Simulation summary

1. SrIrNi (space group Imma), point defect Co$_{Ir}$, 1 out of 12: r²SCAN cell length a 5.269 Å, lattice constant b 5.382 Å, c-axis lattice parameter 7.535 Å, average distance from the dopant site to its 6 nearest neighbors 2.656 Å, ΔV/V (per-atom volumes) 0.018 %